{"formula": "Hf₂AgCd", "sg": "#99", "case": "neutral silver-on-hafnium antisite (Ag_Hf) (next to 4 Ag and 8 Hf), under -1.5% of biaxial strain in the (001) plane, 32-atom cell, from the pure elements", "xc": "MACE-MPA-0 (machine-learned potential)", "defect formation energy [eV]": 1.08}
{"formula": "TiCo₂Be", "sg": "#225", "xc": "DFT-PBE", "unit-cell edge length a [angstrom]": 5.582}
{"formula": "YAlN₂", "sg": "#156", "case": "(11-20) facet, 3.5 Å film", "xc": "DFT-PBEsol", "mean nearest-neighbor separation [angstrom]": 1.890, "slab thickness d between the centres of the outermost atoms [angstrom]": 1.987, "shortest interatomic distance [angstrom]": 1.810}
{"formula": "BaPbS2", "sg": "R-3m", "case": "(11-20) surface, 8.7 Å film", "xc": "HSE06@PBE", "calculated E_g [eV]": 2.72}